rubidium manganese trichloride [Pm-3m], neutral V_Mn, calculated in a cell of 40 atoms / PBEsol / computed largest energy gap near the Fermi level 1.177 eV / computed gap between the highest occupied and lowest unoccupied levels 0.000 eV
chalcopyrite AgAlSe2 [I-42d], Ta substituting for Al, 1 in 8 / r2SCAN / lattice parameter a 6.003 Å / lattice parameter c 11.05 Å / avg. dopant–NN distance (4 neighbors) 2.513 Å / relative change in mean atomic volume 1.148 %